Task: estimate the optB88-vdW//rev-vdW-DF2 result for MoBr₄ adsorbed on Mo(110) already carrying 10.7 CO adsorbates per square nanometre (periodic surface cell of 1.12 square nanometres) (remark: a rough estimate, and no saddle; the path's top lies elsewhere).
Answer: penetration barrier through the adlayer, relative to the gas-phase molecule 0.94 eV

Q: What does r2SCAN+rVV10//rev-vdW-DF2 give for MoO2Br2 adsorbed on Si-terminated tetragonal MoSi2(112) precovered with 6.5 Br per nm² (1.24 nm² cell) (remark: the layer has a lower arrangement that the search missed; a rough estimate, and no saddle)?
A: The penetration barrier through the adlayer, relative to the gas-phase molecule is 0.23 eV.